- P vacancy with added H near the interface of Al2O3 on In-terminated InP(001), 2.0 Å into InP from interface 1 (cation-terminated top (001) face of InP, in contact with Al2O3): DFT-HSE06 (remark: one site in one model; a metastable level; includes a wider rearrangement of the stack; this method missed its lab check) +1/0 CTL relative to the InP VBM 0.04 eV